Calculated properties

Within HSE, an aluminum-for-hafnium substitution next to an interstitial hydrogen atom (Al(Hf)–H(i)) in HZO (Pc) (polar orthorhombic phase, Hf and Zr in alternate (001) planes, charge -1, spin 1/2, about C1 symmetry, nucleus: Zr with 7 O at 2.04 to 2.31 Å, 3.55 Å from the atom with the most spin) (remark: hardly checked against measurements for such a metal; this charge is never the stable one; much of the isotropic part may be the PAW potential's error; the isotropic part is numerically unsure by about 3 MHz; the orbital term is left out, and may be large; the isotropic part lacks core polarization) is found to have a ⁹¹Zr principal hyperfine coupling constant of smallest magnitude of -6.50 MHz, an intermediate-magnitude principal value of the ⁹¹Zr hyperfine tensor of -7.79 MHz and a largest-magnitude principal value of the ⁹¹Zr hyperfine tensor of -8.44 MHz.
A titanium-for-zirconium substitution next to a missing oxygen atom (TiZr–VO) in monoclinic zirconia (charge +1, spin 1/2, on the O site with 3 Zr at a mean 2.09 Å, about C1 symmetry, nucleus: Zr with 7 O at 2.07 to 2.31 Å, 3.34 Å from the atom with the most spin) was studied in HSE (remark: hardly checked against measurements for such a metal; the isotropic part is numerically unsure by about 3 MHz; the isotropic part lacks core polarization), where its ⁹¹Zr principal hyperfine coupling constant of smallest magnitude equals -5.05 MHz, its intermediate-magnitude principal value of the ⁹¹Zr hyperfine tensor equals -5.74 MHz and its largest-magnitude principal value of the ⁹¹Zr hyperfine tensor equals -6.75 MHz.